## 4H-SiC (P63mc), W on C's site, 4H polytype, hexagonal (h) C site, charge +2, W relaxed off the site, like an interstitial beside a vacancy, no free-carrier scattering, 1e20 defects/cm³, 300 K, relaxation-time approximation
PBEsol (partly with r2SCAN force constants) + T-matrix and Boltzmann transport results
remark: the same calculation in r2SCAN missed its lab check on dopants that give free carriers; the defect's scattering is probably a little low; from a small supercell, whose images affect the defect strongly
cut-off frequency below which phonon modes account for 50% of the lattice heat conduction: 2.6 THz
mean free path below which phonons carry 50% of the heat: 130 nm

## zinc oxide ZnO, N atom occupying an O lattice site, charge state q = 0, spin S = 1/2, defect density 1×10²⁰ cm⁻³, relaxation time approximation at 300 K
r2SCAN + T-matrix and Boltzmann transport results
remark: this method missed its lab check; leaves out scattering by the defect's spin or reorientation; the change in the bonds probably reaches beyond the atoms calculated
cut-off frequency below which phonon modes account for 50% of the lattice heat conduction: 2.2 THz
mean free path below which phonons carry 50% of the heat: 96 nm